Calculated properties

PBEsol run on Li1 O3 Ta1 [R3c], LiNbO₃-type, (0001)[2-1-10] shear, other stress components relaxed (remark: not checked against measurements) finished: shear strain (engineering) at peak stress = 14 %
PBEsol run on Al1 N1 [P6₃mc], hexagonal wurtzite, shear plane (0001), shear direction [2-1-10], cell otherwise free to deform (remark: not checked against measurements) finished: shear strain (engineering) at peak stress = 24.5 %
RPBE run on Au [Fm-3m], pure shear stress on the (001) plane in the [100] direction (remark: not checked against measurements; so low a stress is rough, and there may be a later peak) finished: shear strain (engineering) at peak stress = 6.1 %
RPBE run on B2 Zr1 [P6/mmm], AlB₂-type, (0001)[2-1-10] shear, other stress components relaxed (remark: not checked against measurements; in r2SCAN an instability sets in before the peak) finished: shear strain (engineering) at peak stress = 28 %
RPBE run on Ta [Im-3m], pure shear stress on the (110) plane in the [1-10] direction (remark: not checked against measurements; the functionals may not fail in the same way) finished: shear strain (engineering) at peak stress = 10.5 %
PBEsol run on C1 Si1 [P6₃mc], 4H polytype, pure shear stress on the (10-10) plane in the [-12-10] direction (remark: not checked against measurements) finished: shear strain (engineering) at peak stress = 28 %
RPBE run on N4 Si3 [P6₃/m], isostructural with β-Si₃N₄, shear plane (11-20), shear direction [0001], remaining stresses relaxed (remark: not checked against measurements) finished: shear strain (engineering) at peak stress = 27.1 %
r2SCAN run on N1 Zr1 [Fm-3m], pure shear stress on the (001) plane in the [110] direction (remark: not checked against measurements) finished: shear strain (engineering) at peak stress = 28 %